Computed values

Crystal, Space group, Case, Method, Remark, Result
L12 CoPd3, -, "neutral Pd on the Co site, 32-atom cell", PBE, doubtful, net μ_spin per cell 23.14 μ_B
ilmenite-type MgSnO3, -, "Al-for-Sn substitution, 12.5% Al", r2SCAN, -, net μ_spin per cell 1 μ_B; largest local spin magnetic moment μ_spin 0.148 μ_B
cubic TiSnO4, F-43m, "Ga-for-Ti substitution, 1 in 4", PBE, -, net μ_spin per cell 1 μ_B; largest local spin magnetic moment μ_spin 0.201 μ_B
cubic Ge3N4, I-43d, "neutral N interstitial, 28-atom cell", PBEsol, -, net μ_spin per cell 1 μ_B; largest local spin magnetic moment μ_spin 0.301 μ_B
rutile SnO2, P42/mnm, "N-for-O substitution, 1 in 16", PBEsol, -, net μ_spin per cell 1 μ_B; largest local spin magnetic moment μ_spin 0.577 μ_B
rhombohedral RbLaO2, R-3m, "N-for-O substitution, 1 in 14", PBE, -, net μ_spin per cell 1 μ_B
rhombohedral LuAl3O6, R3, "neutral vacancy on the Al sublattice (site 2 of 3), 40-atom cell", WC, -, net μ_spin per cell 3 μ_B; largest local spin magnetic moment μ_spin 0.381 μ_B
trigonal Ga2AlAs2Sb, P3m1, "Mg-for-Ga substitution (next to 1 As and 3 Sb), 1 in 8", PBE, "doubtful: the moment doesn't fit the electron count, so bands are partly filled on this k-mesh", net μ_spin per cell 0.662 μ_B; largest local spin magnetic moment μ_spin 0.073 μ_B
trigonal Ga5AlP3Sb3, P3m1, "neutral vacancy on the Ga sublattice (site 4 of 5), 36-atom cell", PBE, "doubtful: the moment doesn't fit the electron count, so bands are partly filled on this k-mesh", net μ_spin per cell 2.108 μ_B; largest local spin magnetic moment μ_spin 0.167 μ_B
rhombohedral ordered AlAs0.5Sb0.5, R3m, "neutral vacancy on the Al sublattice (next to 1 As and 3 Sb), 28-atom cell", rSCAN, doubtful, net μ_spin per cell 1.081 μ_B
orthorhombic ordered Hf1.5Ti1.5N2O3, Amm2, "Cl-for-O substitution (next to 4 Ti), 16.7% Cl", r2SCAN, -, net μ_spin per cell 1 μ_B
tetragonal ZrCoNiSi2, I-4m2, "Ta-for-Zr substitution, 1 in 5", r2SCAN, doubtful, net μ_spin per cell 5.67 μ_B